First-principles data

crystal	case	functional	remark	surface density of contacts between the film's Hf and the electrode's Zr [per nm²]	minimum Hf(film)–Zr(electrode) interatomic distance d_min [Å]	mean contact distance d(Hf_film–Zr_electrode) [Å]
ferroelectric Pca2_1 HfO2(001) film sandwiched between B-terminated ZrB2(0001) electrodes under short-circuit conditions	8 cation planes thick, AlB2-type ZrB2 strained to fit the film, abrupt single-domain model, polarization counted from cubic fluorite, at the interface that the polarization points toward	r2SCAN+rVV10	not checked against measurements; the film reconstructed here	7.6	3.80	4.02